## Pb7Se3Te4 (R-3m), R-3m order with 43% unlike pairs
MS2 results
remark: doubtful: it includes the strain energy of another functional's geometry
configurational energy (R3m ordering taken as zero): -0.231 meV atom⁻¹

## NiV (P4/nmm)
PBEsol results
formation enthalpy: -0.17 eV/atom

## ordered ZnSn0.75Si0.25P2 (C2), (001) plane strained biaxially by +1.2%
r²SCAN results
atomic volume: 22.0 Å³/atom

## CsAs4N3O6 (P6/mmm), +1.8% shear strain between [1-100] and [11-20]
GAM results
strain energy: 0.691 meV atom⁻¹
tangential stress: 0.640 GPa

## FeGa5U (I4/mmm)
PET-OMat-S (machine-learned potential) results
atomic volume: 17.4 Å³/atom

## Al3N2As (Cmc21), +2.25% biaxial strain in the (001) plane
HSE06 results
effective mass of electrons: 0.32 m₀

## Mn5Fe (Cmmm)
MEAM (force field) results
arithmetic mean of the Voigt and Reuss shear moduli: 41.51 GPa
VRH-averaged elastic modulus E: 113.4 GPa
polycrystalline Poisson's ratio ν (Hill average): 0.366
polycrystalline longitudinal sound velocity: 5.153 km/s
polycrystalline transverse sound velocity: 2.369 km/s
θ_D^el: 343.6 K

## In4Sb (P-3m1)
r²SCAN results
atomic volume: 26.9 Å³/atom